First-principles data

Compound; Symmetry; System; Functional; Remark; Result
FeCuO; #129; two-dimensional structure, 1 layer; HISS; "not the ground state; doubtful: this k-mesh is coarse for a metal"; E_vac − E_F 4.34 eV
ScPdAuAg; #119; neutral palladium-site vacancy (V_Pd), 32-atom cell, from the pure elements; GAM; doubtful: it includes the strain energy of another functional's geometry; ΔE_f 2.14 eV
Nb2TiC3; #12; -; DFT (r2SCAN); -; separation of the closest pair of atoms 2.194 angstrom
Rb2AgNiF6; Fm-3m; (110) surface, 5.9 Å film; DFT (r2SCAN); -; surface formation energy 0.50 J/m^2
In6Ga2TeSe7; #8; two-dimensional structure, 1 layer; TM; doubtful; EA 4.07 eV
InGaSSe; #156; two-dimensional structure, 4 layers; r2SCAN+D3(BJ)-ATM; -; electron band mass 0.19 m_e
NaBa2RuO6(110) slab; #225; 8.7 Å film; r2SCAN+rVV10; -; E_vac − E_F 4.84 eV
Zr2Pd3NiAl2; P3m1; (11-20) surface, 8.4 Å film; r2SCAN+rVV10; -; near-Fermi-level density of states (DOS, window half-width ≈ 0.2 eV) 0.617 states/eV per atom
IrCo2; #12; -; DFT (r2SCAN); -; magnetic moment 1.48 μB per atom
CuIn4AlO8; #216; neutral oxygen-site vacancy (V_O) (next to 1 Al), 28-atom cell, from the pure elements; DFT (r2SCAN); -; ΔE_f 4.17 eV
Te2SeSO8; #8; -; MS2; -; harmonic mean of the directional hole effective masses 3.502 m_e
Pt7AlGe2(100) slab; #139; 4.0 Å film; hybrid DFT (HSE06); -; theoretical bandgap 0.00 eV
Y2ScAu(100) slab; #44; 5.4 Å film; PET-OMAD-S (machine-learned potential); -; surface formation energy 1.21 J/m^2
Cs2Fe4SbP3; #38; -; TM; -; near-Fermi-level density of states (DOS, window half-width ≈ 0.4 eV) 0.982 states/eV per atom
ZrS2I2; #12; two-dimensional structure, 4 layers; DFT (LDA); -; EA 4.91 eV
YTi2Ir2(100) slab; #139; 8.4 Å film; DFT (r2SCAN); -; surface formation energy 1.89 J/m^2
Ru7Co3; P-6m2; Ga substituting for Co (site 2 of 2), 11.1% Ga; r2SCAN+rVV10; -; "near-Fermi-level density of states (DOS, window half-width ≈ 0.4 eV) 0.892 states/eV per atom; electron spin polarization in an energy window around E_F -10.56 %; total spin moment per cell 13.17 μB; largest on-site spin moment 1.767 μB"
Ge15Si; #42; germanium-site aluminum (Al_Ge) (site 4 of 5), 1 in 30; SOGGA; -; theoretical energy gap between occupied and unoccupied states 0.000 eV
geikielite (MgTiO3); R-3; Te substituting for Mg, 1 in 8; r2SCAN+rVV10; -; substitutional energy 8.89 eV
Mg5La2Y(110) slab; #139; 5.2 Å film; DFT (r2SCAN); -; surface formation energy 0.83 J/m^2
Cr2Rh5; -; (001)-oriented film, about 10 Å thick ({11-23} on the underlying hexagonal axes); rev-vdW-DF2; -; "near-Fermi-level density of states (DOS, window half-width ≈ 0.2 eV) 1.275 states/eV per atom; electron spin polarization in an energy window around E_F 10.15 %; largest on-site spin moment 2.347 μB"
D022 TiAl3; -; aluminum-site molybdenum (Mo_Al) (site 2 of 2), 1 in 27; PET-OMat-S (machine-learned potential); -; substitutional energy 1.11 eV
Zr3C; -; (11-20)-oriented film, about 8 Å thick, with Ti for the outermost Zr; hybrid DFT (HSE06); -; theoretical bandgap 0.00 eV
Mg2Ir5ZnB2; #127; neutral iridium antisite on the zinc site (Ir_Zn), 40-atom cell, from the pure elements; hybrid DFT (HSE06); doubtful: it includes the strain energy of another functional's geometry; ΔE_f 1.52 eV